{"compound": "chalcopyrite AgAlS2", "system": "substitutional sodium impurity at the aluminum site (NaAl), 25% Na", "expt.": "undoped AgAlS2 (chalcopyrite, I-42d): band gap 3.13 eV", "method": "PBEsol", "theoretical largest gap near EF [eV]": 1.623, "theoretical gap between the highest occupied and lowest unoccupied levels [eV]": 0.000}
{"compound": "SnSiGe2", "space_group": "Imm2", "system": "(010) surface, 13.6 Å film, hydrogen-capped", "method": "LDA", "E_vac − EF [eV]": 4.3}
{"compound": "Fe4Pd2Pt3(100)", "space_group": "C2/m", "system": "8.0 Å film", "method": "BEEF-vdW", "E_vac − EF [eV]": 4.8}
{"compound": "Pb2SnSe2Te", "space_group": "P-3m1", "system": "Bi substituting for Te, 1 in 4", "method": "r2SCAN", "a-axis lattice constant [Å]": 4.390, "c-axis length [Å]": 10.86, "average distance from the impurity site to the 6 nearest atoms [Å]": 3.182, "volume change per atom [%]": -0.820}
{"compound": "GeBrAt", "space_group": "P3m1", "system": "neutral At vacancy, 27-atom cell, from the pure elements", "method": "HSE06", "remark": "doubtful: it includes the strain energy of another functional's geometry", "defect formation enthalpy ΔHf [eV]": 2.6}
{"compound": "hexagonal WSi2", "space_group": "P6222", "expt.": "WSi2 (I4/mmm): formation enthalpy -22.2 kcal/mol (298 K, listed as formation energy)", "method": "r2SCAN", "formation enthalpy [eV/atom]": -0.2}
{"compound": "In2Pd2RhSnY3", "space_group": "Cm", "system": "neutral yttrium-on-indium antisite (YIn), 27-atom cell", "method": "HISS", "DOS within ~0.4 eV of EF [states/eV per atom]": 0.439}
{"compound": "PtTe2", "space_group": "P-3m1", "system": "In substituting for Pt, 1 in 9", "method": "r2SCAN", "DOS within ~0.4 eV of EF [states/eV per atom]": 0.346}